formula & case & functional & result \\
\hline
gaseous Pt(acac)⁺ & singlet, cation of: (acetylacetonato)platinum & ωB97X-D3(BJ) & centre-to-ligand Pt–O distance 1.900 Å; angle O-Pt-O 100 deg \\
reactant complex of the gas-phase ligand exchange Pt(acac)2 + AlH(CH3)2 → PtH(acac) + Al(acac)(CH3)2 & singlet; acac: acetylacetonate & ωB97X-D3(BJ) & length of the Pt–O bond that is cleaved in the reaction 2.00 Å; Pt-O Mayer bond order (bond broken by the reaction) 1.02; length of the Al–H bond that is cleaved in the reaction 1.62 Å; Al-H Mayer bond order (bond broken by the reaction) 0.92; Pt–H distance (bond formed in the reaction) 4.38 Å; MBO of the Pt–H bond that forms in the reaction 0.00 \\
the gas-phase protolysis Pt(acac)2 + CH3OH → Pt(CH3O)(acac) + Hacac & Hacac: acetylacetone (enol), acac: acetylacetonate & ωB97X-D3(BJ) & length of the first reactant's platinum–oxygen bond undergoing reaction 1.99 Å; first-reactant Mayer bond order for the Pt–O bond that undergoes reaction 1.21; net charge on the Pt atom in reactant 1 by Hirshfeld partitioning 0.34 e; reacting H-O bond distance in reactant 2 0.96 Å; Mayer bond order of the reacting H-O bond in the second reactant 0.98 \\
gaseous Pt(OAc)2 & - & PBE0-D3(BJ) & d_Pt-O (central atom-ligand bond) 2.034 Å; IAO net atomic charge on the central platinum atom 0.77 e; QTAIM charge on the central Pt 0.91 e \\